{"compound": "tetragonal PbTiO3", "system": "under biaxial strain of -1.5% in the (110) plane, other dimensions fixed", "method": "DFT (PBEsol)", "mean distance to the nearest neighbour [Å]": 1.999, "shortest distance from Pb to its first shell of neighbours [Å]": 2.518, "longest distance from Pb to its first shell of neighbours [Å]": 2.769}
{"compound": "BeZnS2", "space_group": "P3m1, no. 156", "method": "DFT (PBE)", "lowest optical phonon at the zone centre (negative if imaginary) [cm⁻¹]": 110.4, "mean electronic relative permittivity": 5.538}